First-principles data

When As replacing Si next to Cl replacing C in 4H-CSi (4H polytype, charge -1, spin 1/2, on the hexagonal site of C and the hexagonal site of Si, about C1 symmetry, nucleus: Si with 3 C at 1.83 to 1.84 Å and 1 Cl at 2.40 Å, with the most spin) is calculated with HSE06 (remark: the isotropic part lacks core polarization), the smallest-magnitude principal value of the ²⁹Si hyperfine tensor is -47.9 MHz, the ²⁹Si principal hyperfine coupling constant (intermediate in magnitude) is -48.0 MHz and the ²⁹Si principal hyperfine coupling constant of largest magnitude is -165 MHz.